Computed values

Q: What does r2SCAN+rVV10 give for PtC [P21/m]?
A: The mass per unit volume is 14.17 g/cm^3, the formation energy ΔE_cp relative to the most competing phases is 89 meV atom⁻¹, the cohesive energy per atom is 6.83 eV atom⁻¹ and the DOS(E_F) is 0.84 per eV per atom.

Task: estimate the r2SCAN+rVV10 result for TeF4 [P212121].
Answer: mass per unit volume 4.78 g/cm^3, formation energy ΔE_cp relative to the most competing phases -196 meV atom⁻¹ and cohesive energy per atom 3.48 eV atom⁻¹
In experiments on it, the density is 4.22 g/cm³ (orthorhombic, single crystal, pycnometry).

Task: estimate the r2SCAN+rVV10 result for La2V5Sb3 [No. 164].
Answer: mass per unit volume 6.33 g/cm^3, formation energy ΔE_cp relative to the most competing phases 273 meV atom⁻¹, cohesive energy per atom 4.61 eV atom⁻¹ and DOS(E_F) 0.58 per eV per atom

Task: estimate the r2SCAN+U result for MgAs2O6 [No. 150] (no spin).
Answer: mass per unit volume 5.23 g/cm^3

Q: What does r2SCAN+rVV10 give for KSbO2 [C2/c]?
A: The mass per unit volume is 4.42 g/cm^3, the formation energy ΔE_cp relative to the most competing phases is -34 meV atom⁻¹ and the cohesive energy per atom is 4.05 eV atom⁻¹.

Q: What does r2SCAN+rVV10 give for Cr2IrSe5 [Pnma]?
A: The mass per unit volume is 7.31 g/cm^3, the formation energy ΔE_cp relative to the most competing phases is 60 meV atom⁻¹, the cohesive energy per atom is 4.19 eV atom⁻¹ and the DOS(E_F) is 0.28 per eV per atom.

Q: What does r2SCAN+U give for Th2Mo2O7 [No. 227]?
A: The mass per unit volume is 8.46 g/cm^3 and the formation energy ΔE_cp relative to the most competing phases is 95 meV atom⁻¹.

Task: estimate the r²SCAN result for Tl3PbNi4O14 [No. 166].
Answer: mass per unit volume 8.78 g/cm^3, formation energy ΔE_cp relative to the most competing phases 94 meV atom⁻¹ and cohesive energy per atom 3.87 eV atom⁻¹

Q: What does r2SCAN+U+rVV10 give for YCoTiI7 [No. 2]?
A: The mass per unit volume is 4.79 g/cm^3 and the formation energy ΔE_cp relative to the most competing phases is 62 meV atom⁻¹.

Q: What does r²SCAN give for Mo2N [Fd-3m]?
A: The mass per unit volume is 9.52 g/cm^3, the formation energy ΔE_cp relative to the most competing phases is 83 meV atom⁻¹, the cohesive energy per atom is 5.63 eV atom⁻¹ and the DOS(E_F) is 0.57 per eV per atom.
In the lab, Mo2N (cubic, Fm-3m) shows a density of 9.46 g/cm³ (298 K).

Q: What does r2SCAN+rVV10 give for GeSb2Se6 [No. 2]?
A: The mass per unit volume is 5.17 g/cm^3, the formation energy ΔE_cp relative to the most competing phases is 42 meV atom⁻¹ and the cohesive energy per atom is 3.09 eV atom⁻¹.

Task: estimate the r²SCAN result for PtSc2ZrO6 [No. 8].
Answer: mass per unit volume 6.52 g/cm^3 and cohesive energy per atom 6.74 eV atom⁻¹